Simulation summary

r²SCAN+rVV10 predicts that the (100) surface of Mg2HfO4 in C2/m (15.8 Å film) has an ionization energy of 6.61 eV.

HSE06 predicts that the (010) surface of BaSr5O6 in No. 12 (slab thickness = 16.5 Å) has an ionization energy of 3.81 eV.

LDA predicts that the (11-20) surface of ZnWN2 in No. 194 (slab thickness = 5.8 Å) has an ionization energy of 4.23 eV.

TASK gives the (110) surface of rock salt PbPo (slab thickness = 7.0 Å) an ionization energy of 4.23 eV.